Computed values

Q: What does CCSD(T) (PySCF, jul-cc-pV(D+d)Z) give for the insertion reaction CH(NH2) + FH2Si–Cl → FH2Si–CH(NH2)–Cl?
A: The binding energy of the complex is 4.14 kJ/mol.

Task: estimate the r²SCAN (VASP, four layers) result for oxygen adsorbed on Nb(110).
Answer: O adsorption energy at 1/4 ML -4.99 eV and O adsorption energy from 1/4 to 1/2 ML -4.79 eV

Task: estimate the r²SCAN (our DFT code, mesh ang: 32) result for a Σ3(111) grain boundary in Co with N for its tight atom, in a 4-fold cell.
Answer: segregation energy per defect 0.85 eV and boundary energy 0.79 J/m²

Task: estimate the r²SCAN (VASP, on a learned potential's structure, cutoff ev: 450, mesh ang: 32) result for a Σ5(210) copper grain boundary with oxygen segregated to interstitial site 2 in a 2-fold supercell.
Answer: segregation energy per defect -1.08 eV and boundary energy 0.4 J/m²

Q: What does BEEF-vdW (Quantum ESPRESSO, free layers: 2, k points: 12, layers: 4) give for oxygen adsorbed on Ni(111) strained by +3%?
A: The O adsorption energy at 1/4 ML is -2.34 eV and the O adsorption energy from 1/4 to 1/2 ML is -1.53 eV.

Task: estimate the HSE06 (our DFT code) result for oxygen on a monolayer of Tc on Au(111) at -0.5% strain.
Answer: O adsorption energy at 1/4 ML -4.70 eV, O adsorption energy from 1/4 to 1/2 ML -4.11 eV and change in work function at 1/4 ML -0.63 eV

Task: estimate the BEEF-vdW (VASP) result for oxygen adsorbed on Cu(111) strained by +7.5%.
Answer: O adsorption energy at 1/4 ML -1.56 eV and O adsorption energy from 1/4 to 1/2 ML -0.64 eV

Task: estimate the the mean of r²SCAN and BEEF-vdW result for O/Rh(111) at -2% strain after exposure to 10 L of O2 at 450 K.
Answer: adsorption energy of the last O atoms -1.26 eV and mean O adsorption energy -1.76 eV